DFT results

Compound & System & Functional & Remark & Result \\
\hline
gas-phase reaction GaMe2I → GaMe2 + I & - & r²SCAN-D4//PBE0-D3(BJ) & not checked against measurements & bond dissociation enthalpy, ΔH_298 325.4 kJ/mol \\
the gas-phase reaction Ti(C5Me5)(OEt)3 → Ti(C5Me5)(OEt)2 + OEt & - & r²SCAN-D4//PBE0-D3(BJ) & not checked against measurements & bond dissociation enthalpy, ΔH_298 364.8 kJ/mol \\
gas-phase reaction SiMe3(OSiH3) → SiMe2(OSiH3) + Me & - & r²SCAN-D4//PBE0-D3(BJ) & - & bond dissociation enthalpy, ΔH_298 363.5 kJ/mol \\
gas-phase reaction CoCp(CO)(PEt3) → CoCp(CO) + PEt3 & - & ωB97M(2)//PBE0-D3(BJ) & this method missed its lab check; far from the other functionals & bond dissociation enthalpy, ΔH_298 322.5 kJ/mol \\
gas-phase reaction La(allyl)3 → La(allyl)2 + allyl & - & PBE0-D3(BJ) & not checked against measurements & bond dissociation enthalpy, ΔH_298 279.6 kJ/mol; entropy change of the reaction at 298 K and 1 bar 182 J/(mol K) \\
the gas-phase reaction La(iPrCp)3 → La(iPrCp)2 + iPrCp & - & ωB97M(2)//PBE0-D3(BJ) & not checked against measurements & bond dissociation enthalpy, ΔH_298 434.2 kJ/mol \\
gas-phase reaction Sr(iPr-fmd)2 → Sr(iPr-fmd) + iPr-fmd & iPr-fmd: N,N'-diisopropylformamidinato & PBE0-D3(BJ) & not checked against measurements & bond dissociation enthalpy, ΔH_298 404.7 kJ/mol; entropy change of the reaction at 298 K and 1 bar 203 J/(mol K) \\
the gas-phase reaction SiH3(NEtMe) → SiH3 + NEtMe & - & ωB97M-V//PBE0-D3(BJ) in PySCF & not checked against measurements & bond dissociation enthalpy, ΔH_298 374.7 kJ/mol \\
gas-phase reaction Hf(NMe2)3(OiPr) → Hf(NMe2)3 + OiPr & - & ωB97M(2)//PBE0-D3(BJ) & not checked against measurements & bond dissociation enthalpy, ΔH_298 518.7 kJ/mol \\
the gas-phase reaction Sn(dmap)2 → Sn(dmap) + dmap & dmap: 1-dimethylamino-2-propoxo & ωB97M(2)//PBE0-D3(BJ) & not checked against measurements & bond dissociation enthalpy, ΔH_298 406.5 kJ/mol \\
gas-phase reaction TiF(OMe)3 → TiF(OMe)2 + OMe & - & ωB97M(2)//PBE0-D3(BJ) & not checked against measurements & bond dissociation enthalpy, ΔH_298 397.3 kJ/mol \\
gas-phase reaction InHI2 → InHI + I & - & CCSD(T)//PBE0-D3(BJ) & not checked against measurements & bond dissociation enthalpy, ΔH_298 272.4 kJ/mol \\
the gas-phase reaction RhI → Rh + I & - & CCSD(T)//PBE0-D3(BJ) & not checked against measurements; spin-orbit coupling is treated only roughly; a ground state's spin is unsure; the program warned about an electronic state & bond dissociation enthalpy, ΔH_298 296.8 kJ/mol \\
gas-phase reaction PF3 → PF2 + F & - & CCSD(T)//PBE0-D3(BJ) & - & bond dissociation enthalpy, ΔH_298 546.3 kJ/mol \\
the gas-phase reaction GaEt3(SMe2) → GaEt3 + Me2S & - & ωB97M-V//PBE0-D3(BJ) & this method missed its lab check & bond dissociation enthalpy, ΔH_298 56.9 kJ/mol; ΔG (298 K, 1 bar) 8 kJ/mol; ΔG (500 K, 1 bar) -26 kJ/mol; ΔG (700 K, 1 bar) -58 kJ/mol \\
the gas-phase reaction SnCl3(NEt2) → SnCl2(NEt2) + Cl & - & r²SCAN-D4//PBE0-D3(BJ) & - & bond dissociation enthalpy, ΔH_298 312.4 kJ/mol \\